Calculated properties

Task: estimate the rev-vdW-DF2 result for Ag_3 on hydroxylated monoclinic HfO2(-111), terminal OH density 2.3 nm⁻², bridging OH density 2.3 nm⁻² (no reaction with the surface) (remark: the same calculation in r2SCAN+rVV10 missed its lab check).
Answer: energy of the non-flat (heaped or upright) geometry referenced to the flat-lying geometry 0.20 eV

Task: estimate the ωB97M-V/SMD//B3LYP-D4 result for the aqueous-phase reaction of HF plus HCl with the low-k SiCOH model cluster Si(CH3)2(OH)–OSi(OH)3 that breaks the Si–O bond (3 additional explicit water molecules, 1 M preassociated etchant, associative pathway) (remark: this method missed its lab check).
Answer: G_rel of the reactant complex (RC) at 25 °C, with the infinitely separated reactants set to zero 2.3 kJ mol⁻¹, free energy of TS1 with respect to the isolated reactants at 25 °C (Si–F formation with 2 H transfers) 39.5 kJ mol⁻¹, Gibbs free energy of the intermediate (adduct) relative to the separated reactants at 25 °C 35.1 kJ mol⁻¹, G(TS2) − ΣG(isolated reactants) for Si–O bond breaking with 2 H transfers at 25 °C 53.5 kJ mol⁻¹ and Gibbs energy ΔG of the post-reactive complex relative to the reactants at infinite separation (25 °C) -9.6 kJ mol⁻¹

Task: estimate the r2SCAN+rVV10 result for a 6-atom indium nucleus on the clean RuO2(110) surface (no reaction with the surface) (remark: this method missed its lab check; a larger cell may hold a lower, longer shape; the slab's magnetism may be an artefact).
Answer: energy of the non-flat (heaped or upright) geometry referenced to the flat-lying geometry 0.51 eV

Q: What does B2GP-PLYP-D3(BJ)//ωB97X-D3(BJ) give for the gas-phase ion-pair formation e⁻ + Co(CO)2(NO)(NMe3) → Co(CO)2(NO)⁻ + NMe3⁺ + e⁻ (remark: not checked against measurements)?
A: The thermochemical reaction threshold ΔE(0 K) is 7.28 eV.

Task: estimate the DFT-r2SCAN result for an O atom (bonded to 1 In, 1 Ga and 2 Zn; 3.78 Å from the defect) at interstitial H (charge -1; as a hydroxyl; nearest metals Zn at 2.4 Å, Ga at 2.5 Å, Ga at 2.5 Å, Ga at 2.6 Å and Zn at 3.3 Å) in amorphous multicomponent oxide with In, Ga and Zn cations in a mole ratio of 2:1:3 (remark: not checked against measurements; a learned potential made the glass; metals trap two of the electrons, and in HSE06 such forms are almost never as stable as charge +1; includes a lasting rearrangement of the glass; without the cell's charged background, about 0.2 eV higher per unit of positive charge; with the core hole its sign may differ).
Answer: O 1s BE shift (initial state only) vs. mean O BE of the defect-free film -0.59 eV and O 1s BE shift (initial state only, same atom, defective minus pristine) 0.02 eV

Q: What does DFT-r2SCAN give for a Ga atom (bonded to 5 O at 1.86 to 2.12 Å) in amorphous In-Ga-Zn oxide (In:Ga:Zn = 1:4:1) (defect-free, quenched sample 5) (remark: such values missed their lab check; a learned potential made the glass)?
A: The nuclear quadrupole coupling constant C_Q of ⁷¹Ga is -28.7 MHz and the electric field gradient asymmetry parameter is 0.60.

Task: estimate the r2SCAN on HSE06 geometries result for Ta on Al's site in wurtzite AlN [P63mc] (charge -1, spin 3/2, about Cs symmetry, nucleus: Ta with 5 N at 2.08 to 2.79 Å, part of the defect and with the most spin) (remark: sensitive to the k-mesh).
Answer: spin density integrated over the atom's Voronoi cell 1.617 electrons

Task: estimate the dielectric-dependent r2SCAN hybrid on r2SCAN geometries result for Ge substituting for Ga at the Ga core of a 90° Shockley partial in GaAs (gallium(III) arsenide) [F-43m, cubic] (Burgers vector 1/6⟨112⟩, line along ⟨110⟩, glide plane (111), core structure: glide set, with the double-period reconstruction, one defect per 16.0 Å of line) (remark: the same calculation in r2SCAN missed its lab check in Si; includes the potential of a charged line, which depends on the cell).
Answer: binding energy to the dislocation in charge state +1 (positive = attractive) 0.86 eV

Q: What does HSE06 on r2SCAN+rVV10 geometries give for Cr-substituted polar orthorhombic Hf0.5Zr0.5O2 with Cr on 18.8% of cation sites and 4.69% of the O sites vacant to compensate it (no applied stress, one quasirandom Hf13Zr13Cr6O61 supercell, lowest-energy route found for polarity inversion of 32 f.u., path unconstrained) (remark: not checked against measurements; may not be the barrier out of the starting state; the saddle is unconfirmed)?
A: The energy barrier for polarization reversal is 87.5 meV per formula unit.

Q: What does r2SCAN+rVV10//rev-vdW-DF2 give for PtF6* → PtF5* + F* on Si-terminated PtSi(011) (b < a < c) with 15.8 Si nm⁻² preadsorbed (slab cell with a surface area of 1.58 nm²) (remark: the same calculation in rev-vdW-DF2 missed its lab check on clean surfaces' barriers; the surface itself rearranges; the layer rearranges into a lower form than its reference; the search may have missed a lower arrangement of the layer; no saddle, as the path falls straight to the products; a reactant or product has no intact minimum; further bonds break past the saddle)?
A: The top of the proposed energy profile, with the gas-phase reactant as the zero of energy is -8.03 eV.

Task: estimate the r2SCAN+rVV10 result for an orthorhombic (Pca2_1) Hf0.5Zr0.5O2(001) ferroelectric capacitor with Ti-terminated TiN(111) electrodes at zero bias (8 cation planes thick, ordered alloy, rock-salt TiN strained to fit the film, abrupt single-domain model, polarization counted from cubic fluorite, with Al in place of the metal of the electrode's first plane at its top interface, at the bottom electrode) (remark: this method missed its lab check; electrons in the film probably pin an interface's barrier; includes any change in the interface's bonding).
Answer: electron barrier with polarization pointing away from the electrode minus that with it pointing toward the electrode 0.61 eV

Task: estimate the HSE06//r2SCAN+rVV10 result for the reaction 1/2 O2(g) → O(surface) on 22.4 O/nm² adsorbed on the initially bare 4H-SiC (11-20) surface (1.07 nm² slab cell) (remark: r2SCAN+rVV10 missed its lab check on metals; a lower structure may exist; a rebuilt layer, which a real surface needn't reach).
Answer: mean ΔE_rxn from zero up to this coverage -3.47 eV and incremental reaction energy, averaged from 14.9 per nm² up to this coverage -2.81 eV